formula; system; functional; E_vac − E_CBM [eV]
vacancy-ordered double perovskite SnCs2I6; (110) surface plane, outermost layer a half layer of I, subsurface Cs2SnI2, from the bulk band edges; HSE06; 5.79